Computed values

With r2SCAN+rVV10, we obtain for Ti-substituted ZnO in the rocksalt structure (cation-site occupancy: 4.17% Ti, 4.17% compensating vacancies) (fully relaxed Zn44Ti2O48 supercell, one special quasi-random structure) a mean atomic charge of Ti from Bader analysis of 2.30 e, a mean atomic charge of Zn from Bader analysis of 1.34 e and a mean atomic charge of O from Bader analysis of -1.32 e.